r2SCAN predicts that HfTaN2 (P-6m2) has a density of states within about 0.4 eV of the Fermi level of 0.334 states/eV per atom.
WC gives Ga substituting for In in Au3In (Pmmn) (25% Ga) (remark: doubtful) a density of states within about 0.4 eV of the Fermi level of 0.323 states/eV per atom.
r2SCAN gives oxygen on the nitrogen site in TaTiCN (R3m) (25% O doping) a density of states within about 0.4 eV of the Fermi level of 0.300 states/eV per atom.
vdW-DF-cx predicts that cadmium on the thallium site in L12 Tl$_{3}$La (1 of 24 replaced) has a density of states within about 0.4 eV of the Fermi level of 0.437 states/eV per atom.
PBE+D3(BJ) gives BiSbTe$_{3}$ (Cm) a density of states within about 0.4 eV of the Fermi level of 0.164 states/eV per atom.
r²SCAN+SOC gives germanium on the silicon site in CaF2-type cobalt disilicide (1 of 16 replaced) a density of states within about 0.4 eV of the Fermi level of 0.331 states/eV per atom.
GFN1-xTB (tight binding) predicts that phosphorus on the sulfur site in WNbS$_{2}$Se$_{2}$ (P$\bar{6}$m2) (1 of 8 replaced) has a density of states within about 0.4 eV of the Fermi level of 0.658 states/eV per atom.
WC predicts that TaS4 (P4/mcc) has a density of states within about 0.4 eV of the Fermi level of 0.232 states/eV per atom.
PBEsol predicts that cadmium on the tin site in SnCu$_{2}$Ag (P$\bar{6}$m2) (1 of 8 replaced) has a density of states within about 0.4 eV of the Fermi level of 0.386 states/eV per atom.
PBEsol gives a sheet of NbWTe4 (niobium tungsten telluride) (remark: doubtful) a density of states within about 0.4 eV of the Fermi level of 0.566 states/eV per atom.
PBE predicts that SbGe2 (P2) has a density of states within about 0.4 eV of the Fermi level of 0.471 states/eV per atom.
PBE predicts that neutral antisite silicon on the cobalt sublattice in NiCo$_{3}$Si$_{8}$ (Pm$\bar{3}$m) (24-atom supercell) has a density of states within about 0.4 eV of the Fermi level of 0.244 states/eV per atom.
PBE gives the neutral indium vacancy (site 2 of 2) in GaInTe$_{2}$ (P2/m) (24-atom supercell) a density of states within about 0.4 eV of the Fermi level of 0.382 states/eV per atom.
TPSS gives niobium on the molybdenum site in Mo$_{2}$W$_{5}$ (I4/mmm) (10% Nb doping) a density of states within about 0.4 eV of the Fermi level of 0.486 states/eV per atom.
PBE predicts that Zr substituting for Ti in TiNiSi2 (P4/mmm) (12.5% Zr) has a density of states within about 0.4 eV of the Fermi level of 0.501 states/eV per atom.
WC gives aluminum on the silicon site (site 8 of 8) in Ti$_{4}$TaHf$_{3}$Si$_{8}$ (Pm) (12.5% Al doping) a density of states within about 0.4 eV of the Fermi level of 0.392 states/eV per atom.